Within LAK, AlB2-type zirconium diboride (-1.6% uniaxial strain along [1-100]) is found to have a density of states within about 0.2 eV of the Fermi level of 0.095 states/eV per atom, an energy relative to the unstrained cell of 4.826 meV/atom and a uniaxial stress, positive in tension of -9.271 GPa.
Within r2SCAN, WPt2Ni (Pmmm) is found to have a density of states within about 0.2 eV of the Fermi level of 0.672 states/eV per atom, a mean Fermi velocity of 4.990 10⁵ m/s, a Drude plasma energy (mean over directions) of 6.080 eV and a resistivity times mean free path, ρλ (mean over directions) of 7.631 10⁻¹⁶ Ω m².